Calculated properties

Crystal, Symmetry, Case, Functional, Remark, Result
Ba2Os2Cu4P5, I4/mmm, -, GGA-PBEsol, -, ΔHf -0.5 eV/atom
Ta-Zn-Ga compound TaZnGa2, #65, (110) face, GGA-PBEsol, -, specific surface energy 1.4 J/m²
lithium copper oxide (LiCuO2), #115, -, r²SCAN+U+rVV10, -, atomic volume 10 Å^3/atom
Mg-Ti-Hg compound Mg8TiHg7, #160, -, r²SCAN, -, bulk elastic modulus 59 GPa
KBa6GdZr2Ti6O24, #8, -, r²SCAN, -, ΔHf -3.4 eV/atom
Ta2HgC, P-3m1, -, r²SCAN, -, net spin moment 0.0 μB/atom
cesium copper telluride (Cs2Cu4Te9), #146, -, r²SCAN+rVV10, -, bulk elastic modulus 16 GPa
LiCuMgSiO4, #7, -, r²SCAN, -, ΔHf -2.4 eV/atom
TiGeSiO6, #150, -, HSE, -, ΔHf -2.5 eV/atom
Fe-Pt compound FePt2, #139, (101) face, r²SCAN, -, WF 4.6 eV
lanthanum cobalt boride (LaCo2B2), #139, "(105) face, no spin", r²SCAN+rVV10, -, WF 3.0 eV
BiHfTaO6, Pna21, -, r²SCAN, -, volumetric mass density 9.29 g/cm3; decomposition energy (negative if stable) 32 meV atom⁻¹; crystal binding energy relative to isolated atoms 6.58 eV/atom
La2B4O9, P-1, -, r²SCAN, -, ΔHf -3.1 eV/atom
HfSi2O6, C2/c, -, r²SCAN, -, volumetric mass density 4.82 g/cm3; decomposition energy (negative if stable) 50 meV atom⁻¹; crystal binding energy relative to isolated atoms 6.90 eV/atom
CaFe4(AsO4)2(SO4)4, #1, -, r²SCAN+rVV10, -, net spin moment 0.0 μB/atom
Co3Si, Fm-3m, no spin, r²SCAN, -, ΔHf 0.1 eV/atom
rhodium titanium telluride (RhTi2Te4), #12, -, r²SCAN, -, net spin moment 0.0 μB/atom
lanthanum lutetium selenide (LaLuSe3), #62, -, r²SCAN+rVV10, -, calculated Eg 0.9 eV
InGaI3, P21/c, -, HSE, -, calculated Eg 2.9 eV
GdIn15Ge8Te48, #1, -, r²SCAN+rVV10, -, ΔHf -0.2 eV/atom
iron rhodium boride (FeRh6B3), #8, -, r²SCAN, -, atomic volume 11 Å^3/atom
Sr-In compound Sr7In, #62, -, r²SCAN, -, net spin moment 0.1 μB/atom
La3IrO7, Cmcm, (101) surface, the study of adsorption in HSE06 (starting from r²SCAN's structures), -, adsorption energy E_ads of CO calculated with the HSE06 hybrid functional -2.00 eV
Pd-Ag-Be compound Pd5AgBe4, #123, -, r²SCAN, -, volumetric mass density 9.28 g/cm3; decomposition energy (negative if stable) -2 meV atom⁻¹; crystal binding energy relative to isolated atoms 4.37 eV/atom; DOS at the Fermi level 0.24 per eV per atom
bismuth antimonide (BiSb), #160, -, r²SCAN+rVV10, -, sliding energy barrier 13.17 meV/Å^2; energy barrier for interlayer sliding at the more resistant gap if two exist 13.17 meV/Å^2
palladium gallium aluminum oxide (PdGa5Al3O14), #8, (10-1) face, r²SCAN, may be polar, specific surface energy 1.5 J/m²
(211)-oriented B2 RuGa surface, -, -, r²SCAN, -, WF 4.6 eV
cesium sodium calcium hydride (Cs2NaCaH5), #107, -, r²SCAN+rVV10, -, bulk elastic modulus 15 GPa
niobium vanadium nitride (NbVN3), #63, (132) face, r²SCAN, -, specific surface energy 1.4 J/m²
Ba2CuTa3O10, P4/mmm, -, r²SCAN, -, ΔHf -3.0 eV/atom
Mn-Ni compound MnNi5, #65, -, r²SCAN, -, maximum local magnetic moment 3.53 μB; Js 1.24 T; unsigned degree of spin polarisation at EF 50 %; energy change from FM to the most stable non-FM ordering 54 meV per magnetic atom
Y-Pd-Hg compound YPd5Hg2, #139, -, DFT-LDA, -, net spin moment 0.0 μB/atom